Computed values

* NpFeCa2O6 [P-1]: r2SCAN+U energy above the ground-state hull 67 meV/atom, density ρ 5.96 g/cm3, spin-orbit-corrected formation energy per atom -3.007 eV/atom